First-principles data

| Compound | Symmetry | System | Functional | Remark | Result |
|---|---|---|---|---|---|
| hydroxylated monoclinic HfO2(-111) surface (2.3 terminal OH/nm², 2.3 bridging OH/nm²) | - | surface Hf atom (bonded to 6 O, and to O of the adsorbate; 1.8 Å below the adsorbate-free surface's top heavy atom) beside intact adsorbed SiMe3(OH), surface coverage 0.76 nm⁻² | PBEsol ΔSCF on r²SCAN+rVV10 geometries | its lab check passed, but had no case like this; less sure for a transition metal in a compound | core-level Hf 4f7/2 binding-energy shift (relative to the substrate's own line) 0.18 eV |
| Pt | Fm-3m | Al on Pt's site at the 1/2⟨110⟩ 60° dislocation, Burgers vector 1/2⟨110⟩, line along ⟨110⟩, glide plane (111), one defect per 8.3 Å of line | GGA-PBEsol | - | distance from Al to its nearest atom (in the bulk) 2.72 Å; Löwdin charge of Al (in the bulk) -0.48 e |
| single rhodium solute atom on a substitutional site 1.5 Å below the (100) surface of tungsten | - | - | RPBE on rescaled rev-vdW-DF2 geometries | the same calculation in rev-vdW-DF2 missed its lab check on pure metals | substitution energy (Rh taken from solid Rh, W returned to solid W) 0.85 eV; segregation energy (from the like site 4.6 Å deep, negative if this site is favored) 0.15 eV |
| Si(001)–SiO2 interface | - | added F atom (bonded to 1 Si at 1.67 Å; 0.6 Å into the amorphous SiO2 from the interface) at a regular Si-Si bond with added F (charge -1; 0.3 Å into the amorphous SiO2 from the interface) in a stack | PBEsol ΔSCF on HSE06 geometries | atoms' shifts narrowly missed their lab check; one small model of the interface; the passivant doesn't stay bonded at the defect | core-level F 1s binding energy (from the valence band maximum of Si, calibrated to one measured line) 684.00 eV |
| non-crystalline In–Ga–Zn oxide with [In]:[Ga]:[Zn] = 4:1:1 | - | O atom (bonded to 4 In; 3.80 Å from the defect) at interstitial H (charge +1; as a hydroxyl; nearest metals In at 2.7 Å, Zn at 2.7 Å, Zn at 2.8 Å, In at 2.8 Å and In at 2.9 Å) | HSE06 on r²SCAN geometries | such values missed their lab check; a learned potential made the glass | quadrupole coupling C_Q of ¹⁷O -2.80 MHz |
| Al7BN8 | Cm | C on B's site, an ordered alloy | HSE06 hybrid DFT | - | distance from the C atom to its nearest neighbour, N (charge -2) 1.52 Å; displacement of the C atom from the lattice site (charge -2) 0.93 Å |
| 4H-SiC(000-1) slab whose top-layer C atoms are each capped with a single H | - | etch step (*Si)3CH + HCl(g) → (*Si)3CCl + H2(g) (HCl replacing H), simulation box with 0.98 nm² in-plane area | r²SCAN+rVV10 | on the hexagonally stacked one of this polytype's two terraces | zero-point correction to the activation barrier (from the adsorbed state) -0.15 eV; zero-point correction to the transition-state energy (relative to the separated reactants) -0.13 eV; zero-point correction to the adsorption energy before reaction 0.02 eV; zero-point correction to the reaction energy (from the separated reactants to the separated products) -0.16 eV |
| rutile titanium(IV) oxide | - | vanadium on the Ti site, net magnetization 0 μB (q = +1), 1 μB (q = 0) | DD-r²SCAN | depends on the cell's size; the host also self-traps holes; such values missed their lab check | emission width at 0 K (hole capture at charge 0) 0.45 eV |
| hydroxylated α-Al2O3(0001), with 5.1 terminal OH and 5.1 bridging OH per nm² | - | C atom (in C6H8N, which has no bond to the surface; bonded to H and 2 C; one of 5 alike) of reacted aniline (turned into C6H8N (with H from the slab, with no bond to the surface)), coverage 0.73 per nm² | r²SCAN on r²SCAN+rVV10 geometries | other products may be lower | Bader charge of C (ground state) 0.01 e; Bader charge of C (with the core hole, counting its charge) -1.23 e; adsorbate's gain of Bader electrons with the core hole (which overstates the charge transfer) 0.06; range of the initial-state C 1s shifts over the like atoms (highest less lowest) 0.11 eV |
| SiO2 on the (110) surface of Si0.75Ge0.25 constrained in plane to the silicon lattice | - | Si atom (bonded to 3 O at 1.58 to 1.62 Å and 1 Cl at 2.00 Å; bonded to the added Cl; 4.2 Å into the amorphous SiO2 from the interface) at a Si dangling bond (backed by three O) with added Cl (charge 0; 4.6 Å into the amorphous SiO2 from the interface) in a stack | HSE06 ΔSCF | atoms' shifts narrowly missed their lab check; one small model of the interface; the frozen core made Si's shifts 12% too large in test molecules; includes this model's interface dipole | core-level Si 2p binding-energy shift (relative to the mean line inside the Si0.75Ge0.25 without the defect) 3.66 eV |
| ordered Hf0.5Zr0.5O2 | Pc | F–La complex (F_O–La_Hf), polar orthorhombic phase, Hf and Zr in alternate (001) planes, charge -1, spin 1/2, on the O site with 1 Hf and 2 Zr at a mean 2.11 Å, about C1 symmetry, nucleus: Hf with 7 O at 2.05 to 2.25 Å, 3.21 Å from the atom with the most spin | r²SCAN on HSE06 geometries | hardly checked against measurements for such a metal; the isotropic part lacks core polarization | isotropic ¹⁷⁷Hf hyperfine coupling a -12.2 MHz; axial ¹⁷⁷Hf hyperfine coupling b (A∥ = a + 2b) 3.55 MHz |
| polar orthorhombic (Pca21) Hf0.5Zr0.5O2 with Al on 6.25% of the cation sites, Ti on 3.12% of the cation sites and compensating vacancies on 1.56% of the O sites | - | stress-free, one quasi-random Zr15Hf14Al2TiO63 cell, uniform polarization reversal with oxygen crossing the cation planes, through Pbcm | HSE06 on r²SCAN+rVV10 geometries | - | computed band gap (at the transition state) 4.71 eV |